Calculated properties

Formula  System  Functional  Remark  ¹⁷O quadrupolar coupling constant C_Q [MHz]
a-InGaZnO₄ (low density, 5.24 g/cc)  O atom (bonded to 1 In, 1 Ga and 1 Zn at 1.82 to 2.16 Å), defect-free, melt-quenched sample 7  r²SCAN with semicore states  such values missed their lab check; a learned potential made the glass  3.88